Crystal	Case	Theory	Remark	Result	lab value
amorphous SiO$_2$/largely crystalline HfO$_2$ with an oxide layer whose cations are 75% In and 25% Lu	-	r2SCAN with HSE06's opening	a learned potential made the glass	computed electronic band gap of the slab model 4.009 eV	-
Hf2Ga on GaN(000-1)	-	r2SCAN	-	interfacial energy γ -2.78 J m-2	-
hafnium(10$\bar{1}$0) (P6$_3$/mmc) deposited on lanthanum oxyselenide (01$\bar{1}$1) (P$\bar{3}$m1)	-	r2SCAN+rVV10	-	closest atomic contact across the interface 2.08 Å; dipole potential step across the interface 1.84 eV	-
silicon(111) covered by chromium monosilicide, with interfacial Mo	-	r2SCAN with HSE06 band edges	this method failed its lab check	Schottky barrier to the conduction band 0.33 eV; Schottky barrier to the valence band 0.79 eV	-
4H-SiC channel with a Hf$_x$Si$_{1-x}$O$_2$ (x = 0.7) dielectric	-	r2SCAN with hybrid band edges	a learned potential made the glass; this method failed a lab check: barrier for electrons	conduction band offset (insulator relative to the semiconductor) 1.307 eV	-
P63/mmc ZrNi3(0001) on R-3m Pt3Te4(0001)	-	r2SCAN+rVV10	-	work of separation W$_{sep}$ 1.98 J m-2; closest atomic contact across the interface 2.43 Å; ΔΦ (film relative to the substrate) -0.07 eV	-
silver(111) coating on niobium disilicide (0001) (C40 structure)	-	r2SCAN+rVV10	-	work of separation W$_{sep}$ 2.26 J m-2; min(W$_{sep}$, 2γ_metal) 2.26 J m-2; contact angle (CA) 34 deg; vertical distance across the interface 2.29 Å	-
largely disordered MgNb on amorphous HfO2 with 4.5 O/nm² between them	-	r2SCAN with HSE06 band edges	a learned potential made the glass; doubtful	Schottky barrier to the valence band 4.52 eV	-
chromium nitride (100) (Fm$\bar{3}$m) deposited on strontium cyanamide (01$\bar{1}$2) (R$\bar{3}$m)	-	r2SCAN+rVV10	-	work of separation W$_{sep}$ 0.89 J m-2; closest atomic contact across the interface 2.16 Å; dipole potential step across the interface 1.14 eV	-
zinc gallate (110) (Fd$\bar{3}$m) deposited on nickel(110) (Fm$\bar{3}$m)	-	r2SCAN+rVV10	an idealized interface; this method failed its lab check	clamped-ion inverse interface capacitance -1.8 m²/F; additional equivalent oxide thickness (EOT) with clamped ions -0.6 Å	-
V$_3$Sb(100) (Pm$\bar{3}$n) deposited on magnesium oxide (100) (Fm$\bar{3}$m)	-	r2SCAN+rVV10	this method failed a lab check: work of separation	work of separation W$_{sep}$ 1.28 J m-2	-
tantalum(110) coating on sodium tantalate (001) (orthorhombic perovskite structure)	-	r2SCAN+rVV10	-	vertical distance across the interface 1.22 Å	-
thorium monotelluride (110) (Pm$\bar{3}$m) deposited on barium titanate (100) (P4mm)	-	r2SCAN+rVV10	this method failed a lab check: work of separation	work of separation W$_{sep}$ 2.36 J m-2	-
Hf on GaAs(001)	-	r2SCAN with HSE06 band edges	this method failed a lab check: a barrier's change between two contacts on one III–V crystal; this method failed a lab check: a barrier's change between two nitrides or other such compounds on Si or Ge	Schottky barrier to the conduction band 0.57 eV; Schottky barrier to the valence band 0.66 eV	Hf on GaAs: Schottky barrier for electrons = 0.82 eV (300 K, n-type, highest reported value), Schottky barrier for holes = 0.68 eV (300 K, p-type)
germanium(110) covered by YRh$_5$	-	r2SCAN	-	interfacial energy γ -1.35 J m-2	-
tantalum(110) coating on palladium silicide (11$\bar{2}$1) (Fe2P structure)	-	r2SCAN+rVV10	this method failed its lab check	work of separation W$_{sep}$ 4.10 J m-2; min(W$_{sep}$, 2γ_metal) 4.10 J m-2; contact angle (CA) 64 deg	-
molybdenum dioxide (010) (P2$_1$/c) deposited on lithium(111) (Im$\bar{3}$m)	-	r2SCAN+rVV10	-	work of separation W$_{sep}$ 3.31 J m-2; closest atomic contact across the interface 1.80 Å; ΔΦ (film relative to the substrate) 3.11 eV	-
antimony(0001)/1L antimony telluride junction	-	r2SCAN+rVV10 with HSE06 band edges	this method failed a lab check: a barrier's change between two contacts, against spectra	Schottky barrier to the conduction band -0.24 eV; Schottky barrier to the valence band 0.974 eV	-
arsenic sitting on germanium or silicon sites where the SiO$_2$ layer meets the underlying Si$_{0.5}$Ge$_{0.5}$(001)	1.62×10¹⁴ per cm²	HSE06	an idealized interface; this method failed its lab check	interfacial segregation energy relative to bulk Si$_{0.5}$Ge$_{0.5}$ -0.03 eV	-
silicon sitting on aluminum or gallium sites where the Al$_{0.25}$Ga$_{0.75}$As layer meets the underlying GaAs(001)	1.56×10¹⁴ per cm²	HSE06	-	interfacial segregation energy relative to bulk GaAs 0.00 eV; interfacial segregation energy relative to bulk Al$_{0.25}$Ga$_{0.75}$As 0.00 eV; partition energy in Al$_{0.25}$Ga$_{0.75}$As relative to GaAs 0.00 eV	-
copper(111) coating on hafnium nitride (001) (rock salt structure)	-	r2SCAN+rVV10	-	work of separation W$_{sep}$ 2.86 J m-2; min(W$_{sep}$, 2γ_metal) 2.86 J m-2; contact angle (CA) 57 deg; vertical distance across the interface 2.36 Å	-
ruthenium(0001) (P6$_3$/mmc) deposited on bismuth(0001) (R$\bar{3}$m)	-	r2SCAN+rVV10	-	work of separation W$_{sep}$ 1.62 J m-2; closest atomic contact across the interface 2.83 Å; ΔΦ (film relative to the substrate) 1.14 eV	-
silicon(110) covered by α-FeSi$_2$	-	r2SCAN	-	interfacial energy γ 1.30 J m-2	-
P63/mmc Zr(0001) on Pm-3m SrTiO3(100)	-	r2SCAN+rVV10	this method failed a lab check: work of separation	work of separation W$_{sep}$ 2.94 J m-2	-